At the LAK on r2SCAN geometries level, an O atom (bonded to 2 Ga and 2 Zn; 3.32 Å from the defect) at interstitial H (charge -1; as H on metal; nearest metals Ga at 1.6 Å, In at 2.5 Å, In at 2.8 Å, In at 3.1 Å and Ga at 3.2 Å) in InGaZnO4 in the amorphous state (remark: such values missed their lab check; a learned potential made the glass; usually not the lowest form at this charge) shows a nuclear quadrupole coupling constant C_Q of ¹⁷O of -3.33 MHz.